Calculated properties

At the LDA level, Co4Mg2SrSi4 (space group I-42m) (at 5 GPa) shows an electronic DOS in a window of about ±0.4 eV centered on the Fermi energy of 0.497 states/eV per atom.
According to LDA, Re2VWTe8 (space group Imm2) (remark: doubtful: the average over energy may be far from the value at the Fermi level itself, and can even change the other way) has an electronic DOS in a window of about ±0.4 eV centered on the Fermi energy of 0.611 states/eV per atom.
At the mBEEF level, Al3CuRu4 (space group P4/mmm) shows an electronic DOS in a window of about ±0.4 eV centered on the Fermi energy of 0.884 states/eV per atom.
According to TPSS, Pt10Mn2AsP (space group I4/mmm) (spins alternating (101) planes) has an electronic DOS in a window of about ±0.4 eV centered on the Fermi energy of 0.565 states/eV per atom and a maximum site-projected spin moment of 3.962 μ_B.
According to AM05, AuMn3Ta2 (space group P63/mmc) has an electronic DOS in a window of about ±0.4 eV centered on the Fermi energy of 1.003 states/eV per atom.
According to PBEsol, TiNb4C3 (space group P63/mmc) (at 16 GPa) has an electronic DOS in a window of about ±0.4 eV centered on the Fermi energy of 0.653 states/eV per atom.
According to r2SCAN, AuSn3Nb8C4 (space group Imm2) (at 3 GPa) has an electronic DOS in a window of about ±0.4 eV centered on the Fermi energy of 0.478 states/eV per atom.
At the PBEsol level, TaNb3As4Se4 (space group C2) (at 2.5 GPa) shows an electronic DOS in a window of about ±0.4 eV centered on the Fermi energy of 0.635 states/eV per atom.
According to WC, Au2Ca5 (space group C2/c) (-1.2% uniaxial strain along [010]) has an electronic DOS in a window of about ±0.4 eV centered on the Fermi energy of 0.805 states/eV per atom.
According to BEEF-vdW, Ga3PdSr2 (space group Fmmm) has an electronic DOS in a window of about ±0.4 eV centered on the Fermi energy of 0.682 states/eV per atom and a ΔE relative to P-6m2 of 17.87 meV/atom.
According to r2SCAN, CdPt2Mn (space group P4/mmm) has an electronic DOS in a window of about ±0.4 eV centered on the Fermi energy of 0.360 states/eV per atom and a maximum site-projected spin moment of 4.148 μ_B.
According to r2SCAN, Pd6PtCoSi8 (space group Pm) has an electronic DOS in a window of about ±0.4 eV centered on the Fermi energy of 0.251 states/eV per atom.
According to rVV10, Fe2Ga2O5 (space group P-3m1) (no spin) has an electronic DOS in a window of about ±0.4 eV centered on the Fermi energy of 1.046 states/eV per atom and an E − EFM (reference started ferromagnetic) of 836.2 meV per Fe atom.
According to optB88-vdW, AlBNSb (space group P3m1) has an electronic DOS in a window of about ±0.4 eV centered on the Fermi energy of 0.242 states/eV per atom.
At the r²SCAN+SOC level, MgLaIrGe2 (space group F222) (I-4m2 order) shows an electronic DOS in a window of about ±0.4 eV centered on the Fermi energy of 0.468 states/eV per atom.
At the BEEF-vdW level, Cr2Ti3Hf2N7 (space group R3m) shows an electronic DOS in a window of about ±0.4 eV centered on the Fermi energy of 0.346 states/eV per atom, a spin polarisation of the electronic states near the Fermi level of -16.35 % and a maximum site-projected spin moment of 2.401 μ_B.